## AgAuScY in P4mm
r2SCAN results
states at the Fermi level: 0.62 per eV per atom

## Ca2LaZn in P4mm
r2SCAN results
states at the Fermi level: 0.62 per eV per atom

## Li2Sn2Zn in I41/amd
r2SCAN results
states at the Fermi level: 0.084 per eV per atom

## Ni6SbTe2 in I4mm
r2SCAN results
states at the Fermi level: 0.62 per eV per atom

## CaGe2Zn2 in C2/m
r2SCAN results
states at the Fermi level: 0.11 per eV per atom

## AuRh2V2 in P4/mbm
r2SCAN results
states at the Fermi level: 0.77 per eV per atom

## Al4Pd5Sc in P4/mmm
r2SCAN results
states at the Fermi level: 0.43 per eV per atom

## Co2La3Si4 in C2/m
r2SCAN results
states at the Fermi level: 0.43 per eV per atom

## Rh4Pd2Sn2B in I4/mmm
r2SCAN results
states at the Fermi level: 0.73 per eV per atom

## Au3Ga4MgSr2 in P-4m2
r2SCAN results
states at the Fermi level: 0.47 per eV per atom

## PdRh6V in P4/mmm
r2SCAN results
states at the Fermi level: 0.95 per eV per atom

## MgZr4Se8 in C2/m
r2SCAN results
states at the Fermi level: 0.38 per eV per atom

## Mg3RuY in P21/m
r2SCAN results
states at the Fermi level: 0.59 per eV per atom

## Co6MgZr5 in Immm
r2SCAN results
states at the Fermi level: 0.38 per eV per atom

## Zr6IrAu in I4/mmm
r2SCAN results
states at the Fermi level: 0.69 per eV per atom

## Mn6Si5 in Ibam
r2SCAN results
states at the Fermi level: 0.31 per eV per atom